Computed values

compound	space group	system	method	remark	result
BaTa2O6	Pbam	(100) surface, against: InP	band alignment (HSE06, as a correction to r2SCAN)	-	conduction-band discontinuity ΔE_C with respect to InP (HSE06 hybrid functional) 1.60 eV; valence-band discontinuity ΔE_v seen by holes from InP (HSE06 hybrid functional) 1.51 eV; HSE06 barrier min(Φ_e, Φ_h) for injection from InP at the most stable surface 1.51 eV
Lu₂Te₄O₁₁(001) slab	C2/c	-	band alignment (HSE06, as a correction to r2SCAN)	-	conduction-band discontinuity ΔE_C with respect to InP (HSE06 hybrid functional) 2.80 eV; valence-band discontinuity ΔE_v seen by holes from InP (HSE06 hybrid functional) 0.56 eV; HSE06 barrier min(Φ_e, Φ_h) for injection from InP at the most stable surface 0.56 eV
Pb2WO5	C2/m	(11-1) surface	band alignment (HSE06, as a correction to r2SCAN+U)	-	conduction-band discontinuity ΔE_C with respect to InP (HSE06 hybrid functional) 2.24 eV; valence-band discontinuity ΔE_v seen by holes from InP (HSE06 hybrid functional) 0.40 eV; HSE06 barrier min(Φ_e, Φ_h) for injection from InP at the most stable surface 0.40 eV
Ca2Mn3O8	C2/m	(31-1) surface	band alignment (HSE06, as a correction to r2SCAN)	-	conduction-band discontinuity ΔE_C with respect to InP (HSE06 hybrid functional) 0.38 eV; valence-band discontinuity ΔE_v seen by holes from InP (HSE06 hybrid functional) 1.76 eV; HSE06 barrier min(Φ_e, Φ_h) for injection from InP at the most stable surface 0.38 eV
Y2GeO5	C2/c	(100) surface	band alignment (HSE06, as a correction to r2SCAN)	about 0.7 eV less on a face of like energy	conduction-band discontinuity ΔE_C with respect to InP (HSE06 hybrid functional) 2.91 eV